{"formula": "reaction CH4* → CH3* + H* on Si-terminated tetragonal WSi2(112) precovered with 4.8 CH3 per nm²", "case": "1.24 nm² of surface per periodic cell", "xc": "rev-vdW-DF2", "remark": "this method missed its lab check on clean surfaces' barriers", "energy barrier for the surface reaction from the adsorbed initial state [eV]": 2.15, "reverse activation barrier from the separately adsorbed products [eV]": 1.48, "Ea,app (from the gas-phase reactant) [eV]": 2.02, "transition-state destabilization relative to the clean surface, both energies referenced to the gas (positive = less stable) [eV]": 0.74}
{"formula": "a rearranged form of bare monoclinic ZrO2(001), after adsorbing 11.2 HF per nm²", "case": "1.07 nm² cell", "xc": "r²SCAN+rVV10", "remark": "a rebuilt layer, which a real surface needn't reach; from a provisional projection", "mean ICOHP in the starting surface of the oxygen–zirconium back bonds that remain intact, surface O subsequently bonded to 1 added H [eV]": -6.62, "final-state average ICOHP of the unbroken back bonds to Zr of surface O atoms having 1 added H neighbors [eV]": -4.58}
{"formula": "Au at the Σ11 (113)[1-10] symmetric tilt grain boundary in fcc Cu", "case": "most stable site, one solute atom per 0.85 nm²", "xc": "DFT-r2SCAN", "r_min(Au–Cu) measured from the solute [Å]": 2.60, "QTAIM charge of the Au solute [e]": -0.56, "V_Vor(Au solute) [Å^3]": 13.1}
{"formula": "alpha-Al2O3", "sg": "R-3c", "case": "Ga on Al's site next to interstitial Cu, charge +3, spin 1, about C1 symmetry, nucleus: O with 1 Cu at 1.90 Å, 3 Al at 1.90 to 2.11 Å and 1 Ga at 2.20 Å, 1.9 Å from the atom with the most spin", "xc": "PBEsol on HSE06 geometries", "a_iso(¹⁷O) [MHz]": -14.4, "A_dip(¹⁷O) (A∥ = A_iso + 2A_dip) [MHz]": -15.0, "¹⁷O CQ [MHz]": -3.56, "local spin population from Voronoi analysis [electrons]": 0.170}
{"formula": "m-phase ZrO2 (P21/c) containing strontium at 3.12% and niobium at 6.25% of all cations", "case": "zero stress, one Zr29Nb2SrO64 special quasirandom structure (SQS)", "xc": "r²SCAN+rVV10", "remark": "not checked against measurements", "Hill average of the bulk modulus, KH [GPa]": 161, "shear modulus (Voigt–Reuss–Hill average) [GPa]": 91}
{"formula": "α-cristobalite SiO2(101) with 4.9 single silanols per nm²", "case": "band of the O-H stretch of hydrogen-bonded OH bonded to Hf and Si (one mode per cell) at the reacting site before the step O-HfI3* + H → O-HfI2* + HI (earlier: HfI4 binds at O-H and loses I as HI), 1.6 nm² cell", "xc": "DFT-PBEsol", "mean length of the bonds involved in the stretch [Å]": 1.002}
{"formula": "β-gallium oxide", "sg": "C2/m", "case": "Fe_{Ga}-S_{O} complex, ground-state structure at each charge state q", "xc": "DD-r²SCAN", "remark": "not checked against measurements", "E(0/2+) - E_VBM [eV]": 2.23, "pressure coefficient of ε(+2/0) − EV [meV/GPa]": 2, "pressure coefficient of the depth of the (+2/0) charge transition level below the conduction band edge [meV/GPa]": 43}
{"formula": "molybdenum", "sg": "Im-3m", "case": "pair of substitutional silicon (replacing molybdenum) and interstitial hydrogen atoms, 108-site supercell, pair separation 1.83 Å, 2 common host neighbors, H coordinated by 3 Mo", "xc": "DFT-r2SCAN", "remark": "not checked against measurements", "binding energy (positive for attraction) [eV]": -0.190}
{"formula": "gallium arsenide", "case": "C_{i} defect, ground-state structure at each charge state q", "xc": "DFT-HSE06", "remark": "the spin is unsure", "lowest eigenvalue of the elastic dipole tensor in charge state 0 (positive for lattice expansion) [eV]": -0.5, "intermediate principal elastic dipole component, charge 0 (sign convention: positive = expansive) [eV]": 7.3, "largest principal value of the elastic dipole tensor in charge state 0 (positive for lattice expansion) [eV]": 12.4}
{"formula": "regular Al–O bond near the a-Al2O3/β-Ga2O3(-201) interface", "case": "1.1 Å into the amorphous Al2O3 from interface 2, total charge 0, reaction: Al-O + H2 → Al-H + H-O", "xc": "DFT-r2SCAN", "remark": "one path at one site in one model; not checked against measurements", "initial-state energy relative to the isolated neutral site and gas-phase H2 [eV]": 0.36, "ETS relative to neutral site + H2(g) [eV]": 1.55, "final-state energy relative to the isolated neutral site and gas-phase H2 [eV]": 1.52}
{"formula": "low-density a-InGaZnO4 (ρ = 5.53 g/cm³)", "case": "O atom (bonded to 1 Ga and 2 Zn; 3.44 Å from the defect) at two interstitial H from a split H2 (charge 0; as one H on metal and a hydroxyl; the metals nearest to either H are Zn at 1.7 Å, Zn at 1.7 Å, Zn at 2.3 Å, Ga at 2.4 Å and Ga at 2.6 Å)", "xc": "DFT-r2SCAN", "remark": "not checked against measurements; a learned potential made the glass; with the core hole its sign may differ", "initial-state contribution to the O 1s binding energy shift from the average over O atoms in the defect-free film [eV]": -0.19, "O 1s BE shift (initial state only, same atom, defective minus pristine) [eV]": 0.27}
{"formula": "wurtzite-type GaN with magnesium substituted on 4.17% and germanium on 4.17% of the cation sites", "case": "stress-free, one Ga44Mg2Ge2N48 SQS, homogeneous ferroelectric reversal along the path through the layered-hexagonal nonpolar reference", "xc": "r²SCAN+rVV10", "remark": "not checked against measurements", "activation barrier for ferroelectric switching [meV per formula unit]": 469.0, "ΔE(reversed − initial), same dopant site occupancy [meV per formula unit]": 0.5, "c-axis spontaneous polarization, half the polarization change on switching [μC/cm2]": 133.7}
{"formula": "near-interface O vacancy in interface model 3 of SiO2 on Si(001)", "case": "interface 1, depth 5.6 Å into a-SiO2, 2 silicon neighbors", "xc": "HISS", "remark": "one site in one model; a metastable level in HSE06; includes a wider rearrangement of the stack; not converged with the cell's size; the same calculation in HSE06 missed its lab check", "+2/+1 CTL with respect to the VBM of Si [eV]": 1.35}
{"formula": "reaction Ru(cymene)(chd)* → Ru(cyclo[CH2CHCHCHCHCH])(cymene)* + H* on Ru(10-15) precovered with 0.6 cymene per nm²", "case": "1.69 nm² cell, chd: 1,3-cyclohexadiene, cymene: p-cymene", "xc": "harmonic transition-state theory on RPBE//rev-vdW-DF2", "remark": "the barrier may be far too high, as the path may not begin at the reactant's lowest pose; the layer rearranges into a higher form than its reference, and a lower one may exist; the search may have missed a lower arrangement of the layer; may be too fast, as any rise to the separated fragments isn't counted", "common logarithm of the reaction probability per surface collision from the gas phase at 300 °C, layer blocking not included": -3.5}
{"formula": "[Ru(C2H8N2)2(OH)(H2O)]2+ cation in aqueous media", "case": "octahedral, doublet, ligand bound by 4 amine N; ligand, in any protonation state: ethylenediamine", "xc": "B3LYP-D4/C-PCM with no outer waters", "r(Ru–N_amine) [Å]": 2.124, "Ru–OH bond length [Å]": 1.939, "d(Ru–OH2) [Å]": 2.126}
{"formula": "a Si dangling bond (backed by three Si) near the interface of Si2N2O on Si(001)", "case": "1.0 Å into the Si from interface 2, total charge 0, reaction: Si• + H2O → Si-OH + H", "xc": "LC-ωPBE", "remark": "one path at one site in one model; the bonds that change differ from those named; the released atom ends up bonded, not free; not checked against measurements", "reverse barrier [eV]": 1.59}